Calculated properties

HfS2 (P-3m1) with V on 2.08% of the Hf sites (3.1×10²⁰ cm⁻³), bulk layered crystal, periodic array of neutral dopants, at the undoped r2SCAN+rVV10 lattice, no spin-orbit coupling by r2SCAN on r2SCAN+rVV10 geometries (remark: not checked against measurements) -> calculated average energy above E_v of the dopant-induced gap band in the majority-spin channel 0.57 eV, calculated bottom of the majority-spin impurity band in the band gap, measured from the valence band maximum 0.54 eV, calculated height of the majority-spin in-gap dopant band top above the VB edge 0.60 eV, occupancy of the majority-spin in-gap impurity band 0.0 %, dopant (V) contribution to the spin-majority defect band in the gap 78 %, contribution from the neighbours of V to the impurity band in the band gap (majority spin) 12 %